monoclinic Ba₂Se₃ [C2/m]
functional: r2SCAN+rVV10
shortest Se–Se distance: 2.72 Å
Ba–Se nearest-neighbor distance: 3.23 Å

orthorhombic Y₃Mg₂Pd₂ [Cmmm]
functional: r2SCAN
shortest Pd–Pd distance: 2.74 Å
Mg–Pd nearest-neighbor distance: 2.80 Å
Y–Pd nearest-neighbor distance: 2.89 Å
Y–Mg nearest-neighbor distance: 3.35 Å

epsilon-FeO(OH) [Pmn21]
functional: r2SCAN+U
O–H nearest-neighbor distance: 1.00 Å
Fe–O nearest-neighbor distance: 1.94 Å

cubic Ba₃InO [Pm-3m]
functional: r2SCAN+rVV10
Ba–O nearest-neighbor distance: 2.74 Å
Ba–In nearest-neighbor distance: 3.87 Å

B2 AuCd
functional: r2SCAN
Au–Cd nearest-neighbor distance: 2.90 Å

cubic Sc₆Rh₇Al₁₆ [Fm-3m]
functional: r2SCAN
Rh–Al nearest-neighbor distance: 2.51 Å
Sc–Al nearest-neighbor distance: 2.95 Å

rhombohedral Ca₃SbO₆ [R-3]
functional: r2SCAN
Sb–O nearest-neighbor distance: 1.99 Å
Ca–O nearest-neighbor distance: 2.29 Å

orthorhombic SrMg₆Cu₆ [Immm]
functional: r2SCAN
shortest Cu–Cu distance: 2.60 Å
Mg–Cu nearest-neighbor distance: 2.70 Å
shortest Mg–Mg distance: 2.79 Å
Sr–Mg nearest-neighbor distance: 3.15 Å

cubic La₁₂Ru₆Sn [Im-3]
functional: r2SCAN
La–Ru nearest-neighbor distance: 2.63 Å
La–Sn nearest-neighbor distance: 3.79 Å

trigonal RbKPaCl₆ [P-31c]
functional: r2SCAN+rVV10
Pa–Cl nearest-neighbor distance: 2.65 Å
K–Cl nearest-neighbor distance: 3.11 Å
Rb–Cl nearest-neighbor distance: 3.25 Å

monoclinic Cs₃Bi₂ScS₆ [C2/m]
functional: r2SCAN+rVV10
Sc–S nearest-neighbor distance: 2.64 Å
Bi–S nearest-neighbor distance: 2.83 Å
Cs–S nearest-neighbor distance: 3.40 Å

triclinic TlNbH₂Cl₈ [P-1]
functional: r2SCAN+rVV10
H–Cl nearest-neighbor distance: 1.30 Å
Nb–Cl nearest-neighbor distance: 2.35 Å
Tl–Cl nearest-neighbor distance: 3.27 Å